Calculated properties

r²SCAN run on CaNiGa6 (P4/mmm) finished: ΔHf = -0.4 eV atom⁻¹
r²SCAN+U run on monoclinic PbLaCoSbO6 (Pc, no. 7) finished: ΔHf = -2.1 eV atom⁻¹
r²SCAN run on Ta4Sn (C2/m) finished: ΔHf = 0.0 eV atom⁻¹
r²SCAN+U run on monoclinic K2NpBr4Cl2 (C2/m, no. 12) finished: ΔHf = -2.0 eV atom⁻¹
r²SCAN+rVV10 run on monoclinic SrY2Te4 (P2/m, no. 10) finished: ΔHf = -1.8 eV atom⁻¹
r²SCAN run on tetragonal Zn8Sb (I4/mmm, no. 139) finished: ΔHf = 0.1 eV atom⁻¹
r²SCAN+rVV10 run on triclinic C11H12Cl2N6O (P-1, no. 2) finished: ΔHf = -0.2 eV atom⁻¹
r²SCAN run on monoclinic PtSbP (P21/c, no. 14) finished: ΔHf = -0.6 eV atom⁻¹
r²SCAN+U run on monoclinic Ce4CBr4Cl (C2/m, no. 12) finished: ΔHf = -1.8 eV atom⁻¹
r²SCAN run on NaLi2AgS2 (Ibam) finished: ΔHf = -1.1 eV atom⁻¹
r²SCAN+rVV10 run on monoclinic Sr3Zn2As4 (C2/m, no. 12) finished: ΔHf = -1.0 eV atom⁻¹
r²SCAN+rVV10 run on rhombohedral CsK2ScI6 (R3, no. 146) finished: ΔHf = -1.6 eV atom⁻¹